Compound & Space group & System & Theory & Remark & Work function [eV] \\
\hline
tetragonal PtGaSi & P4/nmm & (101) slab, film thickness 10.1 Å & HISS & - & 4.95 \\
hexagonal Ti3Ni3Ge2Si & P-62m & (10-10) slab, film thickness 10.7 Å & HSE12s & - & 3.64 \\
tetragonal SrMg2Ag4 & I4/mmm & (100) slab, film thickness 3.6 Å & GGA-PBEsol & - & 4.30 \\
tetragonal Ca4ZnAl & P4/mmm & (110) slab, film thickness 5.2 Å & GGA-PBEsol & - & 2.85 \\
rhombohedral Pt2AuCu & R-3m & (11-20) slab, film thickness 12.4 Å & GGA-PBEsol & - & 5.19 \\
hexagonal Ca3PtAl3Sn2 & P-62m & (10-10) slab, film thickness 6.3 Å & r²SCAN & - & 3.57 \\
monoclinic BaAs3 & P21/c & (010) slab, film thickness 15.7 Å & PBEsol+D3(BJ) & - & 3.90 \\
Sr2Ir & Fm-3m & (110) surface, 10.1 Å film & HSE06 & - & 2.89 \\
PtAg3 & C2/m & (010) surface, 5.7 Å film & r²SCAN & - & 4.39 \\
orthorhombic YB & Cmcm & (100) slab, film thickness 7.0 Å & r2SCAN+D3(BJ) & - & 3.79 \\
orthorhombic ScAsTe & Pnma & (010) slab, film thickness 5.8 Å & LDA & - & 4.78 \\
tetragonal In2GeSTe2 & I4mm & (110) slab, film thickness 5.9 Å & r2SCAN+SOC & - & 4.07 \\
Ti2WRu & P4/mmm & (110) surface, 6.5 Å film & GGA-PBEsol & - & 4.65 \\
orthorhombic HfIrAl2 & Cmcm & (010) slab, film thickness 14.3 Å & r2SCAN+SOC & - & 3.64 \\
trigonal Sc6Sn2O & P-3m1 & (0001) slab, film thickness 20.4 Å & LDA & - & 3.47 \\
Hf2AlC MAX phase & P63/mmc & (11-20) surface, 4.9 Å film & HSE12 & - & 3.57 \\
monoclinic HfTaS2Se2 & C2/m & freestanding sheet, number of layers: 2 & LDA & - & 5.32 \\
ZrPd2Cu & Pmmn & (001) surface, 9.7 Å film & r²SCAN & - & 3.81 \\
rhombohedral YSc2N & R-3m & (11-20) slab, film thickness 9.7 Å & HSE06 & - & 3.16 \\
tetragonal RuPt8 & I4/mmm & (110) slab, film thickness 11.7 Å & HSE06 & - & 5.72 \\
tetragonal NbRuNiAl & I-4m2 & (100) slab, film thickness 8.0 Å & r²SCAN & - & 4.37 \\
tetragonal UIr2Si2 & P4/nmm & (100) slab, film thickness 8.1 Å & r²SCAN & not the ground state; doubtful & 4.24 \\
Sc3S2 & R-3c & (0001) surface, 5.8 Å film & GGA-PBEsol & - & 4.23 \\
trigonal CrWCN & P3m1 & (11-20) slab, film thickness 5.6 Å & GGA-PBEsol & - & 4.70 \\